## amorphous Ga-Zn oxide (Ga:Zn = 1:1), Ga atom (bonded to 4 O at 1.78 to 1.89 Å) (the higher in coupling of 2 such), defect-free, quenched sample 4
r2SCAN results
remark: such values missed their lab check; a learned potential made the glass; the sign means little, as η is near 1
quadrupole interaction constant C_Q of the ⁷¹Ga nucleus: 18.0 MHz
EFG tensor asymmetry: 0.93

## amorphous In-Ga-Zn-O (In:Ga:Zn = 2:3:1), Ga atom (bonded to 5 O at 1.86 to 1.95 Å), defect-free quenched configuration #8
HSE06 on r2SCAN geometries results
remark: such values missed their lab check; a learned potential made the glass
quadrupole interaction constant C_Q of the ⁷¹Ga nucleus: 17.5 MHz

## amorphous oxide of In and Ga in the atomic ratio 1:5, Ga atom (bonded to 4 O at 1.80 to 1.85 Å), defect-free quenched configuration #4
HSE06 on r2SCAN geometries results
remark: such values missed their lab check; a learned potential made the glass
quadrupole interaction constant C_Q of the ⁷¹Ga nucleus: 5.4 MHz

## amorphous oxide of Ga and Zn in the atomic ratio 5:1, Ga atom (bonded to 4 O; 2.59 Å from the defect) at an O vacancy (charge +2; the missing O was bonded to 3 Ga; nearest metals Ga at 1.8 Å, Ga at 2.4 Å, Ga at 2.6 Å, Ga at 2.9 Å and Ga at 3.3 Å)
r2SCAN results
remark: such values missed their lab check; a learned potential made the glass; includes a lasting rearrangement of the glass
quadrupole interaction constant C_Q of the ⁷¹Ga nucleus: 33.8 MHz
EFG tensor asymmetry: 0.70

## amorphous In-Ga-Zn-O (In:Ga:Zn = 2:1:1), Ga atom (neighbours O at 1.95, 1.96, 1.97, 2.11 and 2.13 Å; H at 1.61 Å; nearest metal Zn at 2.77 Å; 1.61 Å from the defect) at interstitial H (charge -1; as H on metal; nearest metals Ga at 1.6 Å, In at 2.6 Å, Ga at 2.7 Å, Zn at 2.7 Å and Ga at 2.8 Å)
r2SCAN results
remark: such values missed their lab check; a learned potential made the glass; usually not the lowest form at this charge
quadrupole interaction constant C_Q of the ⁷¹Ga nucleus: -25.8 MHz
EFG tensor asymmetry: 0.25

## amorphous In-Ga-Zn-O (In:Ga:Zn = 4:1:1), Ga atom (bonded to 4 O; 2.79 Å from the defect) at an O vacancy holding two H (charge +2; as one H on metal and a hydroxyl; the missing O was bonded to 3 In and 1 Zn; nearest metals In at 2.1 Å, In at 2.3 Å, Zn at 2.3 Å, In at 2.6 Å and Ga at 3.3 Å)
HSE06 on r2SCAN geometries results
remark: such values missed their lab check; a learned potential made the glass
quadrupole interaction constant C_Q of the ⁷¹Ga nucleus: -21.0 MHz

## amorphous In-Ga-Zn-O (In:Ga:Zn = 5:1:6), Ga atom (bonded to 4 O; 2.47 Å from the defect) at an O vacancy holding two H (charge +2; as one H on metal and a hydroxyl; the missing O was bonded to 4 Zn; nearest metals Zn at 1.9 Å, Zn at 1.9 Å, Zn at 2.0 Å, Zn at 2.0 Å and Ga at 3.6 Å)
r2SCAN results
remark: such values missed their lab check; a learned potential made the glass
quadrupole interaction constant C_Q of the ⁷¹Ga nucleus: -11.8 MHz
EFG tensor asymmetry: 0.60

## amorphous oxide of In and Ga in the atomic ratio 3:1, Ga atom (bonded to 5 O at 1.87 to 2.02 Å), defect-free quenched configuration #6
r2SCAN results
remark: such values missed their lab check; a learned potential made the glass
quadrupole interaction constant C_Q of the ⁷¹Ga nucleus: -14.2 MHz
EFG tensor asymmetry: 0.71

## glassy Ga2O3, Ga atom (bonded to 5 O; 3.77 Å from the defect) at interstitial H (charge +1; as a hydroxyl; nearest metals Ga at 2.3 Å, Ga at 2.6 Å, Ga at 2.7 Å, Ga at 2.7 Å and Ga at 2.9 Å)
r2SCAN results
remark: such values missed their lab check; a learned potential made the glass
quadrupole interaction constant C_Q of the ⁷¹Ga nucleus: -16.7 MHz
EFG tensor asymmetry: 0.52

## amorphous oxide of In and Ga in the atomic ratio 1:1, Ga atom (bonded to 4 O; 2.75 Å from the defect) at interstitial H (charge -1; as a hydroxyl; nearest metals In at 2.4 Å, Ga at 2.4 Å, Ga at 2.5 Å, Ga at 2.8 Å and Ga at 3.1 Å)
HSE06 on r2SCAN geometries results
remark: such values missed their lab check; a learned potential made the glass; it may ionize in a larger cell; metals trap two of the electrons, and in HSE06 such forms are almost never as stable as charge +1
quadrupole interaction constant C_Q of the ⁷¹Ga nucleus: 24.1 MHz

## amorphous oxide of In and Ga in the atomic ratio 1:2, Ga atom (bonded to 4 O at 1.84 to 1.90 Å), defect-free quenched configuration #6
r2SCAN results
remark: such values missed their lab check; a learned potential made the glass
quadrupole interaction constant C_Q of the ⁷¹Ga nucleus: 12.8 MHz
EFG tensor asymmetry: 0.79

## amorphous In-Ga-Zn-O (In:Ga:Zn = 1:1:4), Ga atom (bonded to 4 O at 1.83 to 1.88 Å) (the lower in coupling of 2 such), defect-free quenched configuration #5
HSE06 on r2SCAN geometries results
remark: such values missed their lab check; a learned potential made the glass
quadrupole interaction constant C_Q of the ⁷¹Ga nucleus: 12.9 MHz

## amorphous In-Ga-Zn-O (In:Ga:Zn = 1:4:1), Ga atom (bonded to 4 O; 3.89 Å from the defect) at interstitial H (charge -1; as H on metal; nearest metals Ga at 1.5 Å, Ga at 2.6 Å, Ga at 2.6 Å, In at 2.9 Å and Zn at 3.2 Å)
HSE06 on r2SCAN geometries results
remark: such values missed their lab check; a learned potential made the glass; usually not the lowest form at this charge; includes a lasting rearrangement of the glass
quadrupole interaction constant C_Q of the ⁷¹Ga nucleus: -16.3 MHz

## amorphous In-Ga-Zn-O (In:Ga:Zn = 1:3:2), Ga atom (bonded to 5 O at 1.85 to 1.98 Å), defect-free quenched configuration #8
r2SCAN results
remark: such values missed their lab check; a learned potential made the glass
quadrupole interaction constant C_Q of the ⁷¹Ga nucleus: 6.5 MHz
EFG tensor asymmetry: 0.47

## amorphous oxide of Ga and Zn in the atomic ratio 1:5, Ga atom (bonded to 5 O; to 4 O without the defect; 3.44 Å from the defect) at an O vacancy holding two H (charge 0; as two H on metals; the missing O was bonded to 2 Ga and 1 Zn; nearest metals Ga at 1.8 Å, Zn at 2.0 Å, Ga at 2.8 Å, Zn at 3.2 Å and Zn at 3.3 Å)
r2SCAN results
remark: such values missed their lab check; a learned potential made the glass; includes a lasting rearrangement of the glass; the sign means little, as η is near 1
quadrupole interaction constant C_Q of the ⁷¹Ga nucleus: 7.4 MHz
EFG tensor asymmetry: 0.94

## amorphous In-Ga-Zn-O (In:Ga:Zn = 1:2:1), Ga atom (bonded to 5 O; 3.73 Å from the defect) at interstitial H (charge -1; as H on metal; nearest metals In at 1.7 Å, Ga at 1.8 Å, Ga at 2.5 Å, Zn at 3.1 Å and Ga at 3.4 Å)
HSE06 on r2SCAN geometries results
remark: such values missed their lab check; a learned potential made the glass; usually not the lowest form at this charge; includes a lasting rearrangement of the glass
quadrupole interaction constant C_Q of the ⁷¹Ga nucleus: 10.5 MHz